HSE06 run on ordered W₀.₇₅Mo₀.₂₅SeTe in No. 156 finished: calculated largest eigenvalue gap in the neighborhood of the Fermi level = 0.648 eV, calculated occupied-unoccupied gap = 0.648 eV
r2SCAN run on NbCrN(100) surface in No. 129, 7.5-Å-thick slab (remark: doubtful: the cells may be in different spin or electronic states, so their differences needn't come from the stated change) finished: vacuum work function = 3.97 eV